Calculated properties

LaSF (P4/nmm) by r2SCAN+D4 -> magnetic moment per atom 0.0 μ_B/atom
Ba3AuH5 (P4/mmm, #123) by DFT (r2SCAN) -> magnetic moment per atom 0.0 μ_B/atom